Simulation summary

Compound & Symmetry & Case & expt. & Method & Remark & Result \\
\hline
Ta$_4$IrCd$_3$ & Pmmm, no. 47 & - & - & PBEsol & - & D(E) averaged from about 0.2 eV below to about 0.2 eV above E$_F$ 0.583 states/eV per atom; G$_{VRH}$ 63.57 GPa; aggregate Young's modulus Y (VRH) 170.5 GPa; ν$_H$ 0.341; longitudinal wave velocity of the polycrystalline aggregate 4.196 km/s; isotropic aggregate V$_S$ 2.061 km/s \\
Sn$_2$CdBi$_2$ & I4/mmm, no. 139 & - & - & PBEsol+SOC & - & D(E) averaged from about 0.2 eV below to about 0.2 eV above E$_F$ 0.585 states/eV per atom \\
Ba$_2$UCuS$_6$ & Fm-3m, no. 225 & - & - & PBEsol & - & D(E) averaged from about 0.2 eV below to about 0.2 eV above E$_F$ 0.783 states/eV per atom; G$_{VRH}$ 9.89 GPa; aggregate Young's modulus Y (VRH) 28.33 GPa; elastic tensor component C$_{11}$ 72.71 GPa; elastic tensor component C$_{12}$ 66.80 GPa; elastic tensor component C$_{44}$ 20.85 GPa \\
IrPd$_2$Ge$_4$ & P-1, no. 2 & uniaxial strain ∥ [001]: -1% & - & LDA & - & D(E) averaged from about 0.2 eV below to about 0.2 eV above E$_F$ 0.330 states/eV per atom \\
NbCo3Si2 & P4/mmm & - & - & GAM & - & D(E) averaged from about 0.2 eV below to about 0.2 eV above E$_F$ 0.580 states/eV per atom; spin polarization near the Fermi level 16.38 %; maximum atom-resolved spin moment 0.534 μ_B \\
MoPtAu & Cmmm, no. 65 & constrained to the MoPdPt lattice & - & r²SCAN+SOC & - & D(E) averaged from about 0.2 eV below to about 0.2 eV above E$_F$ 0.665 states/eV per atom \\
TiAu$_4$ & I4/m, no. 87 & uniaxial strain ∥ [110]: -3% & - & r2SCAN & doubtful: the average over energy may be far from the value at the Fermi level itself, and can even change the other way & D(E) averaged from about 0.2 eV below to about 0.2 eV above E$_F$ 0.618 states/eV per atom \\
CoFe & P-3m1, no. 164 & - & Fe0.5Co0.5 (B2, Pm-3m): ordered moment = 3 μB (for Fe, ordered alloy, approximate value, polarised neutron diffraction) & r2SCAN & not the ground state & D(E) averaged from about 0.2 eV below to about 0.2 eV above E$_F$ 0.843 states/eV per atom; avg. Fermi velocity v$_F$ 3.027 10⁵ m/s; spin polarization near the Fermi level -69.89 %; maximum atom-resolved spin moment 2.780 μ_B \\
TiNiAl$_2$ & P4/mmm, no. 123 & - & - & PBEsol & - & D(E) averaged from about 0.2 eV below to about 0.2 eV above E$_F$ 0.503 states/eV per atom; avg. Fermi velocity v$_F$ 3.967 10⁵ m/s \\
MgHg$_2$S$_3$ & P-3m1, no. 164 & constrained to the MgHg$_2$Se$_3$ lattice & - & LAK & doubtful: the average over energy may be far from the value at the Fermi level itself, and can even change the other way & D(E) averaged from about 0.2 eV below to about 0.2 eV above E$_F$ 0.277 states/eV per atom \\
PtNb$_2$S$_4$Se$_2$ & C2/m, no. 12 & - & - & r²SCAN+SOC & - & D(E) averaged from about 0.2 eV below to about 0.2 eV above E$_F$ 0.171 states/eV per atom \\
Sr4Zn & I4/mmm & +2.4% biaxial strain in the (100) plane & - & PBEsol & - & D(E) averaged from about 0.2 eV below to about 0.2 eV above E$_F$ 0.999 states/eV per atom; E$_{strain}$ 6.535 meV per atom; avg. in-plane stress (+ = tension) 0.979 GPa \\